Cl12 Mn3 Rb4 (space group Im-3m) by r²SCAN+U → magnetic moment per atom 0.68 μB per atom
Fe5 O8 (space group C2/m) by r²SCAN → E_f -1.55 eV/atom